Calculated properties

[DFT (r2SCAN)] PbSb₂Te₄ (space group R3̄m), temperature: 600, carriers: holes, doping: 19: rate at which polar phonons scatter holes in the pure crystal at 600 K = 77.0 per ps, holes' deformation potential = 4.9 eV, electronic permittivity, as AMSET was given it = 31.4
[AMSET without the carriers' screening of phonons (r2SCAN's bands fitted to HSE06's, with spin-orbit coupling)] ZrGeO₃ (space group R3̄): rate at which polar phonons scatter holes in the pure crystal at 600 K = 237.7 per ps
[AMSET without the carriers' screening of phonons (r2SCAN's bands fitted to HSE06's, with spin-orbit coupling)] kochkarite (Bi₄PbTe₇) (space group P3̄m1): rate at which polar phonons scatter holes in the pure crystal at 600 K = 84.1 per ps